Simulation summary

When a free-standing Hf0.5Zr0.5O2 slab (parent phase: polar orthorhombic Pca21, orientation: (001), cation layers: 6) (polar c axis, alternating Hf and Zr planes, 1 HF adsorbed on each surface per 26 Å² cell, surfaces labeled by the as-cut polarization) is calculated with r2SCAN on r2SCAN+rVV10 geometries (remark: not checked against measurements), the total energy of the corresponding bulk phase relative to the bulk m-phase (P21/c) is 55.3 meV per cation. We ran HSE06 (partly with r2SCAN force constants) + T-matrix and Boltzmann transport on Pd on C's site in 3C-SiC in F-43m (charge +2, no free-carrier scattering, 1e20 defects/cm³) (remark: the same calculation in r2SCAN missed its lab check on dopants that give free carriers; the defect's scattering is probably a little low; may not be converged in the phonon mesh; from a small supercell, whose images affect the defect strongly) and found that its lattice thermal conductivity at room temperature with a boundary scattering length of 20 nm is 30.3 W/m-K, its lattice thermal conductivity at room temperature with a boundary scattering length of 100 nm is 68.8 W/m-K and its lattice thermal conductivity at room temperature with a boundary scattering length of 1000 nm is 123 W/m-K. We ran ωB97M-V//r2SCAN+rVV10 on the reaction O-H* + Ru(C6H6)(chd) → O-Ru(C6H6)(chd·H)* (Ru(C6H6)(chd) = (benzene)(1,3-cyclohexadiene)ruthenium) on amorphous Ta2O5 with 4.7 OH per 100 Å² of surface (1.27 nm² periodic slab model) (remark: not checked against measurements; one patch of a glass that a learned potential made; the path runs on past a lower product; the slab has a lower form) and found that its energy of the adsorbed products relative to the separated reactants is -0.92 eV. We ran r2SCAN on an O vacancy holding one H in amorphous Ga-Zn oxide (Ga:Zn = 5:1) (avg. over sites) (remark: a learned potential made the glass; not checked against measurements) and found that its lowest elementary-step barrier for H leaving a metal to become a hydroxyl, charge +1 is 1.22 eV and its minimum one-step diffusion barrier for H hopping between metal neighbors in the +1 charge state is 1.51 eV.